Calculated properties

r2SCAN shifted to the HSE06 gap predicts that tetragonal Ba₂NdCu₂NbO₈ (P4/mmm, No. 123) has a refractive index at long wavelengths of 2.31, an electronic permittivity of 5.35, a refractive index at 589 nm of 2.52, a birefringence at long wavelengths of 0.290, a birefringence at 589 nm of 0.472 and an onset of direct absorption at 1 per μm of 2.80 eV.
r2SCAN meta-GGA predicts that orthorhombic AgAlP₂S₆ (Fdd2, No. 43) has a shear modulus of 13.6 GPa, a Young's modulus of 35.1 GPa, a Poisson ratio of 0.29, a density of 2.89 g/cm³, a hydrostatic bulk modulus of 23.7 GPa and a universal anisotropy index of 3.2.
r2SCAN meta-GGA predicts that rhombohedral Mg₂Pd₂Zn₁₅ (R3̄m, No. 166) has a reflectance (450 nm) of 73 %, a reflectance (550 nm) of 74 %, a reflectance (633 nm) of 76 % and a reflectance (650 nm) of 76 %.
r2SCAN+rVV10 shifted to the HSE06 gap gives triclinic C₁₀H₁₀BrClN₂OS (P1̄, No. 2) an onset of direct absorption at 1 per μm of 3.38 eV, a calculated onset above band gap of 0.08 eV, an onset of direct absorption at 10 per μm of 3.45 eV, a direct absorption at 589 nm of 0.00 per μm and an efficiency of an ideal solar cell 0.5 μm thick by direct absorption of 1.8 %.